Simulation summary

Co2Ge3Ni2Si (Pm); RPBE (remark: doubtful: it includes the strain energy of another functional's geometry); E_form: -0.26 eV atom⁻¹
Ge3S2Se (I4/mmm); LDA (remark: doubtful: it includes the strain energy of another functional's geometry); E_form: -0.29 eV atom⁻¹
Co10Os3Tm2 (P4/mbm); PBE; E_form: 0.15 eV atom⁻¹
AlN8Sc7 (C2/m); PBEsol; E_form: -1.94 eV atom⁻¹